| formula | space group | case | method | ionization potential [eV] |
|---|---|---|---|---|
| CdHgTe2 | P3m1 | (11-20) surface, 4.6 Å film | r²SCAN | 5.59 |